Calculated properties

Boltzmann equation in r2SCAN gives rhombohedral MgGa2N2 in R-3m (temperature: 300) a mean κ_lat at T = 300 K obtained by solving the phonon Boltzmann equation with r2SCAN force constants of 23.02 W/(m·K), a minimum over directions of the r2SCAN lattice thermal conductivity (LTC) at 300 K of 23.0 W/(m·K), a κph anisotropy (most conductive over least conductive direction) at T = 300 K in r2SCAN of 1, a mean relative phonon linewidth at 300 K (r2SCAN) of 1.4 % and a wave-like tunneling fraction of the lattice thermal conductivity at 300 K from the Boltzmann transport equation with r2SCAN of 0.72 %. r2SCAN+U predicts that triclinic Li15Cu9Ti8Ge4O36 in P-1 has a shear modulus of 58 GPa and a tensile modulus of 148 GPa. r2SCAN predicts that the orthorhombic SrWO2N(001) surface in Pmma has a surface energy γ of 3.67 J/m2. r2SCAN gives BeS2 in Pa-3 a ΔHf of -0.51 eV per atom.